crystal	space group	functional	formation energy [eV/atom]
intermetallic Sc5Pt4Sn	P4/mmm	GGA-PBEsol	-1.09
Ca3Al2Ge4 (calcium aluminum germanide)	C2/m	GGA-PBEsol	-0.52
intermetallic Mg6YSc3Co4	Cm	r²SCAN	-0.07
intermetallic Nb3V8Ru	R3m	PET-MAD-S 1.6 (machine-learned potential)	-0.01